Within DFT-r2SCAN, vanadium titanium carbide (VTi3C4) [Cmmm] is found to have a DOS near EF (about ±0.2 eV) of 0.299 states/eV per atom. hafnium cobalt nickel silicide (HfCoNiSi3) [R3m] (-1% biaxial strain in the (0001) plane) was studied in DFT-HSE06, where its DOS near EF (about ±0.2 eV) equals 0.248 states/eV per atom, its energy difference ΔE with respect to the unstrained lattice equals 2.598 meV per atom and its half-trace of the in-plane stress tensor (compression negative) equals -2.829 GPa. TiNbWAl [P4mm] was studied in revTPSS, where its DOS near EF (about ±0.2 eV) equals 0.568 states/eV per atom and its average Fermi velocity equals 2.760 10⁵ m/s. CoLaBN [P4/nmm] was studied in DFT (LDA), where its DOS near EF (about ±0.2 eV) equals 0.282 states/eV per atom. beta1-AlCu3 [Fm-3m] (+2% uniaxial strain along [001], other dimensions held) was studied in DFT-PBEsol, where its DOS near EF (about ±0.2 eV) equals 0.269 states/eV per atom, its average Fermi velocity equals 11.72 10⁵ m/s, its energy difference ΔE with respect to the unstrained lattice equals 2.863 meV per atom and its uniaxial tensile stress (negative in compression) equals 3.330 GPa. the Mo-Cu compound MoCu2 [I4/mmm] was studied in BEEF-vdW, where its DOS near EF (about ±0.2 eV) equals 0.657 states/eV per atom, its average Fermi velocity equals 5.104 10⁵ m/s, its Voigt–Reuss–Hill shear modulus equals 59.60 GPa, its polycrystalline Young's modulus (Hill) equals 159.4 GPa, its c11 equals 257.4 GPa and its c12 equals 110.9 GPa. Within N12, the Rh-Pt-In compound Rh2PtIn [P4/mmm] is found to have a DOS near EF (about ±0.2 eV) of 0.822 states/eV per atom and an average Fermi velocity of 4.076 10⁵ m/s. Zr3VN2 [Amm2] was studied in WC, where its DOS near EF (about ±0.2 eV) equals 0.570 states/eV per atom.